First-principles data

| Formula | Space group | Functional | DD-r2SCANH minimum direct gap minus fundamental gap [eV] |
|---|---|---|---|
| Ruddlesden–Popper Cs<sub>2</sub>PbI<sub>2</sub>Cl<sub>2</sub> | - | DD-r2SCANH with spin-orbit coupling | 0.00 |
| β-C2S | - | DD-r2SCANH | 0.00 |
| Ba<sub>2</sub>SbH | P4/nmm | DD-r2SCANH with spin-orbit coupling | 0.00 |
| CuAlO<sub>2</sub> (copper(I) aluminate) | I-4m2 | DD-r2SCANH with spin-orbit coupling | 1.39 |
| Li<sub>4</sub>BeN<sub>2</sub> | R-3m | DD-r2SCANH | 0.54 |
| Na<sub>3</sub>PO<sub>4</sub> (tribasic sodium phosphate) | Pmn2<sub>1</sub> | DD-r2SCANH | 0.02 |
| BiTaO<sub>4</sub> (bismuth orthotantalate) | C2/c | DD-r2SCANH with spin-orbit coupling | 0.21 |
| Sc<sub>2</sub>S<sub>3</sub> (scandium sesquisulfide) | Fddd | DD-r2SCANH | 0.03 |
| Tl<sub>2</sub>Mg(CO<sub>3</sub>)<sub>2</sub> | R-3m | DD-r2SCANH with spin-orbit coupling | 0.10 |
| Li<sub>3</sub>AlP<sub>2</sub> | Ibam | DD-r2SCANH | 0.30 |
| K<sub>2</sub>PbCl<sub>6</sub> (potassium hexachloroplumbate(IV)) | Fm-3m | DD-r2SCANH with spin-orbit coupling | 0.00 |
| Li3PS4 | Pnma | DD-r2SCANH | 0.10 |
| Si<sub>2</sub>O<sub>3</sub>Br<sub>2</sub> | I2<sub>1</sub>3 | DD-r2SCANH with spin-orbit coupling | 0.12 |
| SrLaZnTaO6 | F-43m | DD-r2SCANH with spin-orbit coupling | 0.34 |
| NaGe2N3 | Cmc21 | DD-r2SCANH with spin-orbit coupling | 0.14 |
| Li<sub>2</sub>LuScO<sub>4</sub> | P2/c | DD-r2SCANH with spin-orbit coupling | 0.00 |
| geikielite (MgTiO3) | R-3 | DD-r2SCANH | 0.02 |
| BaMg(BO3)F | P-6c2 | DD-r2SCANH with spin-orbit coupling | 0.15 |
| Cu<sub>3</sub>SbS<sub>3</sub> | R-3 | DD-r2SCANH with spin-orbit coupling | 0.57 |
| xenotime-type lutetium orthophosphate | - | DD-r2SCANH with spin-orbit coupling | 0.00 |
| fluoborite (Mg<sub>3</sub>(BO<sub>3</sub>)F<sub>3</sub>) | - | DD-r2SCANH | 0.00 |
| double perovskite Cs<sub>2</sub>NaYBr<sub>6</sub> | - | DD-r2SCANH with spin-orbit coupling | 0.00 |
| CsPO<sub>3</sub> (caesium metaphosphate) | P2<sub>1</sub> | DD-r2SCANH with spin-orbit coupling | 0.17 |
| AgTaO<sub>3</sub> (silver tantalate) | R-3c | DD-r2SCANH with spin-orbit coupling | 0.02 |